[r2SCAN+rVV10] Ir(111) (clean surface), surface Ir atom (bonded to 9 Ir, and to 2 C of the adsorbate; 0.3 Å above the adsorbate-free surface's top heavy atom; one of 2 alike) beside the adsorbed product of the step C5H5* → C5H4* + H* (earlier: Cp is adsorbed alone), coverage = 0.98/nm2 (remark: the product may have lower forms): d_min(Ir–Ir) = 2.72 Å, largest bonded Ir–Ir distance = 2.89 Å, minimum Ir–C bond distance to the adsorbed species = 2.32 Å, max. Ir-C bond length (substrate-adsorbate) = 2.33 Å